First-principles data

We ran PET-OMAD-S (machine-learned potential) on cubic Hf3VC4 (Pm-3m, #221) and found that its lowest ω_opt(Γ) (< 0 if imaginary) is 123.9 cm-1. When tetragonal LaLuZrGa2 (I-4m2, #119) (P = 4 GPa) is calculated with DFT (PBEsol), the lowest ω_opt(Γ) (< 0 if imaginary) is 85.18 cm-1.